First-principles data

Task: estimate the r2SCAN+rVV10 result for the band of the Si-N stretch of NH2 bonded to Hf and Si (mixed with the motion of the slab's own bonds; 4 modes per cell) at the reacting site before the step N-HfCl3* + NH3 → N-HfCl2(NH2)* + HCl (earlier: HfCl4 binds at N-H and loses Cl as HCl) on β-Si3N4(0001) functionalized with NH2 at 6.0/nm² and NH at 6.0/nm² (simulation cell of 1.5 nm²) (remark: not checked against measurements).
Answer: absolute IR intensity A per cell (E-field perpendicular to the surface) 160 km/mol

Task: estimate the ωB97X-D3(BJ) result for gaseous AsHCl2 (name: dichloroarsine).
Answer: zero-point vibrational energy (ZPVE) 0.300 eV

Q: What does hybrid DFT (HSE06) give for Li on Zr's site in monoclinic ZrO2 (space group P21/c) (net spin 1 μB at charge -2 and 0 μB at charge -3) (remark: one charge is never the lowest (negative U); from an extrapolated curve; such barriers missed their lab check, and real ones can be far lower)?
A: The Marcus-theory energy barrier to electron capture, initial charge -2 is 1.20 eV.

Q: What does r2SCAN+rVV10 give for a free-standing (100) slab of antipolar orthorhombic (Pbca) HfO2 with 6 cation layers (indexed with a = 10.0 Å, b = 5.2 Å, c = 5.0 Å, 2 × (O → NH) per 26 Å² on each surface) (remark: not checked against measurements; sensitive to the arrangement of H; the k-mesh can miss a band edge)?
A: The χ (bulk CBM, two-surface average) is 1.42 eV.